Computed values

| Crystal | Symmetry | Functional | Result |
|---|---|---|---|
| CsPdO6Br | #149 | HSE06 hybrid DFT | softest optical mode frequency at q = 0 (negative if unstable) 49.77 cm^-1 |
| Ta2TiIr | #225 | DFT-LDA | softest optical mode frequency at q = 0 (negative if unstable) 158.6 cm^-1 |
| In3YSb2Se6 | #8 | MACE-MPA-0 (machine-learned potential) | softest optical mode frequency at q = 0 (negative if unstable) 36.40 cm^-1 |
| InGaAl4N6 | #156 | r2SCAN meta-GGA | softest optical mode frequency at q = 0 (negative if unstable) 72.06 cm^-1; average κL at 300 K 98.42 W/m·K; lattice thermal conductivity perpendicular to the c axis at 300 K 128.4 W/m·K; Tr(κL)/3 at 300 K with zero isotopic mass variance 100.8 W/m·K |